Simulation summary

crystal & symmetry & functional & volume [Å³ per atom] \\
\hline
Pd2Pt2GeSi3 & Pm, monoclinic & PET-OMat-S (machine-learned potential) & 15.6 \\
wurtzite GaSb & P63mc & PET-OMat-S (machine-learned potential) & 30.0 \\